Calculated properties

LaYScAlO₆ (100) (P2₁, monoclinic) was studied in DFT (r2SCAN), where its specific surface energy equals 1.43 J/m2.
Within DFT (r2SCAN), BaNb₄O₁₁ (112̄0) (P6₃22, hexagonal) is found to have a specific surface energy of 0.83 J/m2.
Within DFT (r2SCAN), Zn₂Cr₇SbSe₂S₆ (21̄1̄1) (P3̄1m, trigonal) is found to have a specific surface energy of 0.56 J/m2.
Within DFT (r2SCAN), the (001) surface of PbHg3CdZn4Sn3O16 (P1) (remark: may be polar) is found to have a specific surface energy of 0.93 J/m2.
Within DFT (r2SCAN), the (111) surface of MnFeCoRh (F-43m) is found to have a specific surface energy of 2.44 J/m2.
Zr₃Ru (103) (P4/mmm, tetragonal) was studied in DFT (r2SCAN), where its specific surface energy equals 1.81 J/m2.
TmNi₂RuBe₂ (201) (Cmmm, orthorhombic) (spin polarisation off) was studied in DFT (LDA), where its specific surface energy equals 2.44 J/m2.
Pd₄InSn (001) (Pmc2₁, orthorhombic) was studied in DFT (r2SCAN), where its specific surface energy equals 1.23 J/m2.